Ruddlesden-Popper ZrSr2O4 [I4/mmm], +0.5% uniaxial strain along [110] | DFT-r2SCAN | volume: 15.6 Å³ per atom
SrPbZr2O6 [Pmm2] | HSE06@PBE | theoretical band gap: 4.73 eV